Computed values

Ti5Si3 deposited by thermal ALD on Si/Ti-terminated Ti5Si3(0001), Ti(N(CH3)2)4 then SiH3Cl, doses: 10 Pa for 2 s then 100 Pa for 10 s, with 5 s purges by a mean-field microkinetic model on RPBE//rev-vdW-DF2 (worse than guessing on published processes) (remark: this model missed its lab check; the model has no sink for the precursor's carbon, so any that stays limits growth; no growth of Ti5Si3; that may be false, as this functional puts deposition too far uphill) => net GPC (Si, 100 °C) 0.00 atoms/nm², net GPC (Ti, 100 °C) 0.00 atoms/nm², net GPC (Si, 200 °C) 0.00 atoms/nm², net GPC (Ti, 200 °C) 0.00 atoms/nm², net GPC (Si, 300 °C) 0.00 atoms/nm², net GPC (Ti, 300 °C) 0.00 atoms/nm²